{"formula": "the gas-phase ion-pair formation e⁻ + SiHFCl2 → SiHCl2⁺ + F⁻ + e⁻", "xc": "r2SCAN-D4//ωB97X-D3(BJ)", "remark": "not checked against measurements", "thermochemical threshold at 0 K [eV]": 11.12}
{"formula": "cubic BN", "case": "vacancy on B's site, [defect] = 1×10²⁰ cm⁻³, q = -3, ignoring scattering from mobile carriers", "xc": "HSE06 (partly with r2SCAN force constants) + T-matrix and Boltzmann transport", "remark": "the same calculation in r2SCAN missed its lab check on dopants that give free carriers; the defect's scattering is probably a little low; a lower structure may have been missed; this charge state may not be the stable one", "κ_ph at T = 200 K [W m-1 K-1]": 965, "κ_ph at T = 400 K [W m-1 K-1]": 364, "κ_ph at T = 600 K [W m-1 K-1]": 279}
{"formula": "Cl at the Σ3 (111)[1-10] symmetric tilt grain boundary (coherent twin) in fcc Cu", "case": "substituting for Cu, 1.51 solute atoms per nm²", "xc": "PBEsol + Landauer transport", "remark": "the same calculation in r2SCAN missed its lab check on pure metals' clean boundaries; the solute hardly binds there; the solute's site lies off the boundary plane; may not be converged", "RA_doped − RA_clean [fΩ m²]": 0.228, "specific resistance [fΩ m²]": 0.254, "average probability of electron reflection [%]": 22.1, "area-normalized Landauer conductance [×10¹⁵ S/m²]": 0.8681}
{"formula": "wurtzite AlN with Er on 41.7% of the cation sites", "case": "stress-free, one quasi-random Al28Er20N48 cell, single domain", "xc": "HSE06 hybrid DFT", "remark": "not checked against measurements", "second-order elastic constant C11 [GPa]": 240, "second-order elastic constant C12 [GPa]": 124, "second-order elastic constant C13 [GPa]": 123, "second-order elastic constant C33 [GPa]": 197, "second-order elastic constant C44 [GPa]": 76}
{"formula": "an O vacancy in amorphous In-Ga-Zn oxide (In:Ga:Zn = 2:1:3)", "case": "Fermi level at the conduction band minimum, against ½O2", "xc": "r2SCAN meta-GGA", "remark": "a learned potential made the glass; not checked against measurements", "inter-sample standard deviation of the lowest formation energy plus the long-range migration barrier, charge state +2 [eV]": 0.26}
{"formula": "ZnInGaO4", "sg": "R3m", "case": "interstitial Fe, ordered model, charge +3, 5 unpaired electrons, no free-carrier scattering, 1e20 defects/cm³, averaged over directions", "xc": "PBEsol (partly with r2SCAN force constants) + T-matrix and Boltzmann transport", "remark": "the same calculation in r2SCAN missed its lab check on dopants that give free carriers; the defect's scattering is probably a little low; leaves out scattering by the defect's spin or reorientation; the real, disordered material conducts heat much less well", "lattice thermal conductivity at room temperature with defect scattering from force-constant changes only (defect mass neglected) [W m-1 K-1]": 15.1}
{"formula": "polar orthorhombic (Pca21) HfO2 with Al on 6.25% of the cation sites, Ti on 3.12% of the cation sites and compensating vacancies on 1.56% of the O sites", "case": "stress-free, one quasi-random Hf29Al2TiO63 cell, single domain, axis 1 the long one and 3 along the polarization as counted from fluorite", "xc": "DFT (PBEsol)", "remark": "not checked against measurements; uncertain, as one strain is very soft", "d33 [pm/V]": -1.7, "d31 [pm/V]": -4.6, "d32 [pm/V]": -2.4, "d15 [pm/V]": -5.3, "d24 [pm/V]": 12.7}
{"formula": "vacant O site near the boundary between non-crystalline Al2O3 and non-crystalline SiO2", "case": "site in the amorphous Al2O3 film, 4.4 Å off interface 1, CN = 3 (Al)", "xc": "HSE06 hybrid DFT", "remark": "one site in one model; a metastable level; includes a wider rearrangement of the stack; this method missed its lab check", "thermodynamic charge-state transition energy (+1/0) measured from the valence band top of amorphous Al2O3 [eV]": 3.43, "trap depth below the conduction band of amorphous Al2O3, +1/0 transition [eV]": 2.00, "thermodynamic charge-state transition energy (+1/0) measured from the valence band top of amorphous SiO2 [eV]": 3.95, "trap depth below the conduction band of amorphous SiO2, +1/0 transition [eV]": 3.52}
{"formula": "MeOH adsorbed on bare monoclinic HfO2(-111)", "case": "coverage 0.76 per nm², intact", "xc": "r2SCAN+rVV10", "distortion energy of the surface on adsorption [eV]": 0.48, "E(adsorbate in adsorbed geometry) − E(relaxed free adsorbate) [eV]": 0.22, "ΔE_int of the deformed adsorbate and slab [eV]": -2.24, "adsorption energy contribution from nonlocal vdW correlation [eV]": -0.24, "adsorption-induced change in zero-point energy [eV]": 0.04, "top harmonic vibrational wavenumber of the adsorbate [1/cm]": 3137}
{"formula": "H2O(a) → OH(a) + H(a) on the Ni(111) facet", "xc": "rev-vdW-DF2", "remark": "not checked against measurements", "reaction energy for separately adsorbed reactants and products [eV]": -0.47}
{"formula": "Ru(0001) surface with a 1/4 ML p(2×2) oxygen adlayer in hcp hollow sites", "case": "C atom (bonded to 2 H, C and S) of intact adsorbed EtSH, adsorbed at an areal density of 0.99/nm²", "xc": "r2SCAN ΔSCF on r2SCAN+rVV10 geometries", "remark": "not checked against measurements", "core-level C 1s binding-energy shift (relative to C bonded to 2 H, C and S in gaseous EtSH, after adding the adsorbate-free surface's work function) [eV]": -1.43, "initial-state part of the C 1s shift (relative to C bonded to 2 H, C and S in gaseous EtSH, after adding the adsorbate-free surface's work function) [eV]": 1.06, "final-state (screening) part of the C 1s shift (relative to C bonded to 2 H, C and S in gaseous EtSH, after adding the adsorbate-free surface's work function) [eV]": -2.49}
{"formula": "diamond cubic Si", "sg": "Fd-3m", "case": "interstitial Ge, net spin 0 μB at charge 0 and 1 μB at charge -1", "xc": "DD-r2SCAN", "remark": "such values missed their lab check", "vertical photoionisation energy for electron release from charge state -1 [eV]": 0.14, "vertical emission energy for radiative hole capture at charge state -1 [eV]": 1.01, "vertical photoionization energy for hole emission from charge state 0 [eV]": 1.13}